Computed values

We ran a mean-field microkinetic model on optB88-vdW//rev-vdW-DF2 (worse than guessing on published processes) on thermal ALD of Ir on Ir(111) from Ir(acac)3, then H2O2 (doses: 10 Pa for 2 s then 100 Pa for 10 s, with 5 s purges, acac: acetylacetonate) (remark: this model missed its lab check; the model has no sink for the precursor's carbon, so any that stays limits growth; no sign that the precursor is stable; near this end, the outcome rests on a by-product's vapour pressure, which is very unsure) and found that its highest temperature of the ALD window (scanned from 50 to 400 °C) is 350 °C. When thermal ALD of Rh on Rh(211) from Rh(C2H4)2(acac), then HCOOH (doses: 10 Pa for 2 s then 100 Pa for 10 s, with 5 s purges, acac: acetylacetonate) is calculated with a mean-field microkinetic model on r2SCAN+rVV10//rev-vdW-DF2 (worse than guessing on published processes) (remark: this model missed its lab check; every site acts as a step edge in the model; the model has no sink for the precursor's carbon, so any that stays limits growth; no sign that the precursor is stable; the slab's lower magnetic state isn't used), the highest temperature of the ALD window (scanned from 50 to 400 °C) is 400 °C. When thermal ALD of Mo on Mo(321) from Mo(N(CH3)2)4, then O2, then H2 (doses: 10 Pa for 2 s then 100 Pa for 10 s then 100 Pa for 10 s, with 5 s purges) is calculated with a mean-field microkinetic model on rev-vdW-DF2 (worse than guessing on published processes) (remark: this model missed its lab check; every site acts as a step edge in the model; the model has no sink for the precursor's carbon, so any that stays limits growth; no sign that the precursor is stable; saturation is unsure, as dense layers rebuild the surface; rests on which adsorbates are assumed to crowd each other; the precursor may go on decomposing, so the real window may end far lower; the film may be impure), the highest temperature of the ALD window (scanned from 50 to 400 °C) is 400 °C.